Calculated properties

According to r2SCAN meta-GGA, YAuS2 in P2/m has a density of 6.197 g/cm3, a mean nearest-neighbor separation of 2.499 angstrom, a cell length a of 6.463 angstrom, a cell length b of 4.089 angstrom, a c-axis length of 7.099 angstrom and a β (conventional cell) of 91.09 deg.
At the SevenNet-l3i5 (machine-learned potential) level, ordered LiBa0.5Sr0.5P in P-3m1 shows a V/N of 24 Å3/atom.
According to PET-OMat-S (machine-learned potential), MnCrAlB2 in C2/m has a G_Hill of 138.9 GPa, an isotropic Young's modulus in the Voigt–Reuss–Hill (VRH) scheme of 341.2 GPa, a highest phonon frequency at q = 0 for the cell used in the calculation of 897.9 1/cm, an E_mix (ref. Mn2AlB2 and Cr2AlB2, both Cmmm) of -6.067 meV atom⁻¹, a ν (Hill average) of 0.229 and a longitudinal acoustic velocity (polycrystalline average) of 8.402 km s⁻¹.
At the r²SCAN+rVV10 level, AlBN2 in Cm ((010)-plane biaxial strain: +1%, cell clamped out of plane) shows a calculated VBM–CBM gap of 2.7 eV.
At the r2SCAN meta-GGA level, Rb2AuCuSe2 in C2/m (uniaxial strain ∥ [100]: -1%) shows a calculated VBM–CBM gap of 1.7 eV.
According to HSE06 hybrid DFT, CaMnF6 in R-3 ((0001)-plane biaxial strain: +1.5%, cell clamped out of plane) has a calculated VBM–CBM gap of 5.6 eV.
According to PET-OMAD-S (machine-learned potential), VHfTaC3 in Imm2 has a V/N of 11 Å3/atom.
At the DFT (PBEsol) level, Sr2LaNbO6 in C2/m shows a bulk modulus K of 131 GPa.
According to r²SCAN-L, MnRhPtAl in F-43m has a magnetization M of 1.2 μB per atom.
According to rVV10, TeI3 in Cm has a V/N of 42 Å3/atom.
At the r2SCAN meta-GGA level, Hf2CrN3 in Immm shows a minimum optical phonon frequency ω_min at the Γ point (imaginary modes negative) of 132.6 1/cm.
According to r2SCAN meta-GGA, ordered Cs0.5K0.5HS in Pm (under biaxial strain of +2% in the (100) plane) (remark: doubtful: two programs disagree under PBEsol) has a cell length a of 4.429 angstrom.
At the r²SCAN+D3(BJ) level, ordered Mg0.4Zn0.6Se0.8Te0.2 in R3m (uniaxial strain ∥ [1-100]: -1.2%) shows an E_strained − E_unstrained of 0.711 meV atom⁻¹ and a uniaxial stress (tension positive) of -0.759 GPa.
According to DFT (PBEsol), CsRbK2CdAs2 in R3m has a heat of formation of -0.4 eV per atom.
According to r2SCAN meta-GGA, Hf5ZrO6 in P-6 has a heat of formation of -2.8 eV per atom.
At the rev-vdW-DF2 level, LaAg2Al2 in I4/mmm shows a minimum optical phonon frequency ω_min at the Γ point (imaginary modes negative) of 64.97 1/cm.
At the DFT-LDA level, LuAlCO in P6_3mc (remark: doubtful: it includes the strain energy of another functional's geometry) shows a heat of formation of -1.8 eV per atom.
At the DFT (PBEsol) level, SrCa3Sn2O8 in Pm shows a V/N of 13 Å3/atom.
According to DFT (PBEsol), NaTaN2 in I-42d has a heat of formation of -1.0 eV per atom.
At the r2SCAN meta-GGA level, ordered Cd0.25Hg0.5Zn0.25Te0.25S0.75 in Cm shows a mean nearest-neighbour (NN) distance of tellurium for a coordination number of 4 of 2.727 angstrom and a mean nearest-neighbour (NN) distance of sulfur for a coordination number of 4 of 2.538 angstrom.
According to HISS, Sr2Ru2NiIrAs4 in C222 (under biaxial strain of -3.6% in the (010) plane) has a V/N of 19 Å3/atom.
At the optB88-vdW level, ZrSeS4 in P2/m (remark: doubtful) shows a directional harmonic mean hole mass ⟨1/m_h*⟩⁻¹ of 0.399 m_0.
In experiments on HfO2 (monoclinic, P21/c), the formation enthalpy is -1144.7 kJ/mol (298 K). According to r²SCAN+D3(BJ)-ATM, HfO2 in Pbcn (remark: doubtful: it includes the strain energy of another functional's geometry) has a heat of formation of -3.8 eV per atom.
According to DFT-LDA, fluorite-type AuIn2 (uniaxial strain ∥ [111]: -1.6%) has a density of states within about 0.2 eV of the Fermi energy of 0.342 states/eV per atom and a mean Fermi velocity ⟨v_F⟩ of 11.57 10⁵ m/s.